First-principles data

With LAK on r2SCAN geometries, we obtain for ZnTe:P (F-43m, [P] = 1.1×10²¹ cm⁻³, 6.25% of the Te sublattice) (ordered neutral dopants, r2SCAN+rVV10 lattice parameters of the pristine host, spin-orbit coupling neglected) (remark: not checked against measurements) an undoped-host L-valley offset E$_{L}$ − E$_{c}$ of 0.256 eV and a change in L-valley energy upon doping, measured from the conduction band edge of 0.043 eV.
With HSE06-D3(BJ)//r2SCAN+rVV10, we obtain for the reaction Cd(HCOO)* + F* + HCOOH(g) → Cd(HCOO)2* + HF(g) at a top Cd atom (originally bonded to 7 F) on CdF$_{2}$ (111) (surface area of 1.50 nm² per cell) (remark: not checked against measurements; a state may be metastable) a ligand-uptake reaction energy of -0.31 eV.